{"compound": "zinc-blende GaAs", "space_group": "F-43m", "system": "Pt on Ga's site, charge +1, spin 1, about Cs symmetry, nucleus: As with 1 Pt at 2.44 Å and 3 Ga at 2.47 to 2.48 Å, 2.44 Å from the atom with the most spin", "method": "PBEsol on HSE06 geometries", "remark": "the ground state is unsure; sensitive to the k-mesh", "⁷⁵As nuclear quadrupole coupling constant [MHz]": 23.0, "integrated spin magnetization in the atom's Voronoi volume [electrons]": 0.212}